| formula | symmetry | system | method | result |
|---|---|---|---|---|
| (100) IrMg2Ca surface | Cmcm | 10.6-Å-thick slab | v2-sregTM | work function 3.45 eV |
| (110) Mo4Nb5 surface | I4/mmm | 13.6-Å-thick slab | DFT-PBEsol | work function 4.56 eV |
| DySBr | Pmmn | sheet, 1 layer | HSE06+D3(BJ) | largest spin moment on one atom 4.925 μB |
| Al8CuPtIr2 | P422 | neutral Pt antisite on the Ir site (next to 8 Al and 2 Cu), 24-atom supercell, elemental reference states | PET-MAD-S 1.6 (machine-learned potential) | formation energy 0.01 eV |